Calculated properties

At the harmonic transition-state theory on r2SCAN+rVV10//rev-vdW-DF2 level, H2O* → OH* + H* on Ru(0001) precovered with 1.3 dmpd nm⁻² (1.59 nm² cell, dmpd: 2,4-dimethylpentadienyl) (remark: the same calculation in rev-vdW-DF2 missed its lab check on clean surfaces' barriers; any barrier to entering the layer is left out) shows a log10 of the reactive sticking probability at 300 °C, assuming no blocking by the layer of -1.8.